Compound  Case  Method  Result
clean Cu(111) surface  As atom (bonded to 2 H and C, and to Cu of the surface) of intact adsorbed AsH2(tBu), coverage = 1.14/nm2  r²SCAN+rVV10  bonded As–H distance 1.51 Å; bonded As–C distance 2.01 Å; adsorbate–substrate bond distance d(As–Cu) 2.35 Å; Δz above the uppermost heavy atom of the adsorbate-free surface 2.4 Å
pre-reaction complex of the gas-phase ligand exchange InF₃ + SiCl₄ → InClF₂ + SiCl₃F  multiplicity = 1  ωB97X-D3(BJ)  ΔS with respect to the free reactants at 298 K and 1 bar -132.5 J/(mol K); Hirshfeld group charge Q of the atoms originating from the first reactant -0.28 e